Calculated properties

Mo(CO)2 on the (321) surface of molybdenum precovered with 10.8 nitrogen atoms per nm², 1.11 nm² surface supercell by optB88-vdW//rev-vdW-DF2 (remark: the same calculation in rev-vdW-DF2 missed its lab check on clean surfaces; the surface itself rearranges; the layer rearranges into a higher form than its reference, and a lower one may exist; the layer has a lower arrangement that the search missed; the search may have missed a lower arrangement of the layer) => formation energy (against Mo(s), CH4(g), H2O(g) and H2(g)) 2.12 eV, change in adsorption energy from the clean surface (positive if weaker) 1.05 eV